1. Rb2MnBr4 (space group I4/mmm): r2SCAN meta-GGA net spin moment 0.00 μB per atom
2. O₄TcV (space group I4₁md): r2SCAN meta-GGA mass per unit volume 5.66 g/cm³, signed distance to the hull of all other phases (positive above) 6 meV atom⁻¹, cohesive energy (E_coh) 5.86 eV atom⁻¹
3. B₂Os₃Ru₃Th₂ (space group R3̄m), (0001) slab: r2SCAN meta-GGA surface energy per unit area 2.48 J/m^2
4. FLuO₄Y₂ (space group R3̄m): HSE06 hybrid DFT computed electronic band gap 5.48 eV
5. CrNbO₆V (space group Pc): r2SCAN+U computed Eg (direct) 1.15 eV
6. ZnNiMnF6 (space group P42nm): a test of r2SCAN+U's magnetic order (no splitting calculated) average altermagnetic splitting ⟨ΔE⟩ from HSE06 0.000 eV
7. Ba2MnSb2O (space group I-4m2): r2SCAN meta-GGA V/N 29.6 Å^3/atom
8. LiMnNiSi (space group P3̄m1): r2SCAN meta-GGA largest atom-resolved magnetic moment 3.43 μ_B, saturation magnetization 0.81 T, absolute spin polarisation at the Fermi level 43 %, min(E_non-FM) − EFM 13 meV per magnetic atom